Relaxed structures from a DFT study of a free-standing 0.85 nm thick (110) film of AuAl2 (Fm-3m); 4 atomic layers

They can include metastable forms, forms that only their symmetry keeps from distorting, and reference structures, such as a clean host or a free molecule. Many lattices were held, and may come from another functional.

A film (8 Al and 4 Au atoms), relaxed in PBEsol:
12
Lattice="4.2457 0 0 0 6.0043 0 0 0 21.4" pbc="T T F"
Al 2.123 1.476 7.547
Al 2.123 4.529 7.547
Au 0 0 7.581
Al 0 1.531 9.631
Al 0 4.473 9.631
Au 2.123 3.002 9.664
Au 0 0 11.736
Al 2.123 1.471 11.769
Al 2.123 4.533 11.769
Au 2.123 3.002 13.819
Al 0 1.527 13.853
Al 0 4.478 13.853

A film (8 Al and 4 Au atoms), relaxed in r2SCAN:
12
Lattice="4.2457 0 0 0 6.0043 0 0 0 21.4" pbc="T T F"
Au 0 0 7.581
Al 2.123 1.481 7.552
Al 2.123 4.524 7.552
Al 0 1.53 9.632
Al 0 4.474 9.632
Au 2.123 3.002 9.664
Au 0 0 11.736
Al 2.123 1.472 11.768
Al 2.123 4.532 11.768
Al 0 1.522 13.848
Au 2.123 3.002 13.819
Al 0 4.483 13.848
